With r²SCAN+rVV10, we obtain for Ce1 Cs3 Sb2 Te6 (C2/m) an energy above hull (E$_{hull}$) of 23 meV per atom, a cohesive energy (E$_{coh}$) of 3.24 eV per atom, a mass per unit volume of 5.34 g/cm^3 and a DFT+SOC formation energy of -0.957 eV per atom.
With r²SCAN, we obtain for Pd5 Si1 Y1 (P4/mmm) an imaginary part of the interband dielectric function at 3 eV of 14 and an imaginary part of the interband dielectric function at 5 eV of 8.3.